Calculated properties

Task: estimate the PET-OMAD-S (machine-learned potential) result for an isolated sheet of PtHfSeSTe2.
Answer: alloy formation energy referenced to the corresponding HfPtS2Te2 and HfPtSe2Te2 sheets -23.68 meV per atom